{"formula": "TiCoGe", "sg": "P31m", "case": "Ru substituting for Ge (next to 3 Co and 6 Ti), 1 in 9", "xc": "DFT (r2SCAN)", "remark": "doubtful: the cells may be in different spin or electronic states, so their differences needn't come from the stated change", "net spin magnetic moment per cell [Bohr magnetons]": 10.14, "max. atomic spin moment ms [Bohr magnetons]": 1.593}
{"formula": "MoNbP3Ta", "sg": "Cm", "xc": "HSE03+SOC", "density of states within about 0.2 eV of the Fermi energy [states/eV per atom]": 0.336}